[HSE06 ΔSCF on r²SCAN geometries] amorphous Ga-Zn-O with Ga:Zn = 1:2, Ga atom (with a share of the trapped electrons; neighbours O at 1.86, 1.92 and 1.96 Å; nearest metal Ga at 2.48 Å; 1.73 Å from the defect) at an O vacancy (charge 0; the missing O was bonded to 3 Ga; nearest metals Ga at 1.4 Å, Ga at 1.7 Å, Ga at 2.4 Å, Zn at 3.4 Å and Zn at 3.7 Å) (remark: not checked against measurements; a learned potential made the glass; includes a lasting rearrangement of the glass): Ga 2p XPS binding energy shift vs. the mean over Ga atoms in the defect-free film = -0.04 eV
[LAK ΔSCF on r²SCAN geometries] amorphous Ga-Zn oxide (Ga:Zn = 5:1), nearest metal to an H on metal at an O vacancy holding two H (charge 0) (remark: not checked against measurements; a learned potential made the glass; some sites include a lasting rearrangement of the glass): average Ga 2p binding energy shift for 16 sites occupied by Ga, with respect to the Ga average in the defect-free film = -0.11 eV, Ga 2p binding energy minus its mean value in the defect-free film (minimum over 16 Ga sites) = -0.48 eV, highest gallium 2p binding-energy shift among the 16 sites occupied by gallium, with that element's mean in the defect-free film taken as zero = 0.21 eV, Ga 2p XPS BE shift variability between sites where the probed atom is Ga (1 SD, n = 16) = 0.21 eV, mean Ga 2p binding-energy shift of the 6 sites coordinated by 3 O and 1 H, referenced to the mean for Ga in the defect-free film = -0.10 eV, mean Ga 2p binding-energy shift of the 3 sites coordinated by 3 O and 2 H, referenced to the mean for Ga in the defect-free film = 0.15 eV
[r²SCAN ΔSCF] amorphous In-Ga-Zn-O (In:Ga:Zn = 1:4:1), Ga atom (neighbours O at 1.90, 1.90, 1.90 and 2.14 Å; H at 1.68 Å; nearest metal Zn at 2.85 Å; 1.68 Å from the defect) at interstitial H (charge -1; as H on metal; nearest metals Ga at 1.7 Å, Zn at 1.9 Å, Zn at 2.6 Å, Ga at 3.1 Å and Ga at 3.3 Å) (remark: not checked against measurements; a learned potential made the glass; usually not the lowest form at this charge; without the cell's charged background, about 0.2 eV higher per unit of positive charge): Ga 2p XPS binding energy shift vs. the mean over Ga atoms in the defect-free film = -0.04 eV
[HSE06 ΔSCF on r²SCAN geometries] amorphous In-Ga-Zn-O (In:Ga:Zn = 1:2:1), Ga atom (neighbours O at 1.91, 1.95, 2.00 and 2.06 Å; H at 1.67 Å; nearest metal Zn at 2.90 Å; 1.67 Å from the defect) at an O vacancy holding two H (charge +2; as one H on metal and a hydroxyl; the missing O was bonded to 1 In, 1 Ga and 1 Zn; nearest metals Zn at 1.9 Å, Ga at 2.1 Å, In at 2.9 Å, Ga at 3.3 Å and Ga at 3.3 Å) (remark: not checked against measurements; a learned potential made the glass; without the cell's charged background, about 0.2 eV higher per unit of positive charge): Ga 2p XPS binding energy shift vs. the mean over Ga atoms in the defect-free film = 0.14 eV